Computed values

| Crystal | Symmetry | Case | Functional | Remark | Hole mass (harmonic mean over directions) [m_e] |
|---|---|---|---|---|---|
| BiSbOTe2 | Cmc21 | - | EV93 | - | 0.468 |
| CuFeBr2I2 | C2 | - | hybrid DFT (HSE06) | doubtful | 1.740 |
| Bi6O8S | R-3 | - | LAK | - | 1.696 |
| γ-Mg2GeO4 | - | at 10 GPa | DFT (r2SCAN) | - | 0.950 |